Calculations on cleavage of the GeHCl2–H bond in gas-phase GeH2Cl2 with PBE0-D3(BJ)//ωB97X-D3(BJ) (remark: not checked against measurements) yield a D_0 of 3.26 eV.
With rev-vdW-DF2, we obtain for parallel-stacked bilayer WSe2 along the AbA BcB → AbA CaC sliding path (P = 4 GPa along the layer normal, ABC notation starting at the bottom, uppercase for anion sites) (remark: not checked against measurements) a fixed lattice constant (a = a_monolayer) of 3.299 Å, a change in electrostatic potential difference across the slab (vacuum above minus vacuum below) of 197.9 mV, a magnitude of ΔP_2D/2 on switching (out-of-plane dipole per unit area) of 0.876 pC/m, a 2D stiffness coefficient C11 of a single layer of 124.9 N/m and a 2D stiffness coefficient C12 of a single layer of 22.6 N/m.